First-principles data

compound; space group; theory; formation energy [eV/atom]
Ta₈Co; I4/mmm; r²SCAN; -0.01